HISS run on TiPtCu [P4/nmm], on the lattice of TiPtAu finished: near-Fermi-level density of states (DOS, window half-width ≈ 0.2 eV) = 0.267 states/eV per atom
N12 run on CaCu4Zn2 [I4/mmm] finished: volume = 14.7 A^3/atom